Calculated properties

We ran HSE06-D3(BJ)//r²SCAN+rVV10 on the reaction Ru(PhEt)(Et-chd) → Ru(PhEt)* + Et-chd (Ru(PhEt)(Et-chd) = (1-ethyl-1,4-cyclohexadiene)(ethylbenzene)ruthenium) at a full inhibitor layer of trimethoxy(propyl)silane (bound by Si(nPr)(OMe)3 + H* → SiC5H13O2* + CH4O; 2.8 per nm²) on OH-terminated amorphous SiO2 (4.1 OH nm⁻²) (1.45 nm² of surface per supercell) (remark: not checked against measurements; crowded by its periodic images; from a constrained structure, not a true saddle; one patch of a glass that a learned potential made; the slab has a lower form) and found that its reaction barrier from the adsorbed state is 6.18 eV.

We ran rev-vdW-DF2//r²SCAN+rVV10 on the reaction Si-H* + TaCl5 → Si-TaCl4* + HCl (ligand exchange on a hydrogen-ended surface) on Si(100)-2×1 fully terminated by H–Si–Si–H dimers (simulation box cross-sectional area: 1.18 nm2) (remark: not checked against measurements) and found that its reaction barrier with respect to the adsorbed initial state is 1.29 eV, its transition state energy E_TS referenced to the non-interacting reactants is 0.51 eV, its reverse activation barrier E_a,r with respect to the adsorbed products is 0.18 eV and its overall barrier for reaction and desorption, taken as the largest uphill energy difference from any earlier to any later state is 1.29 eV.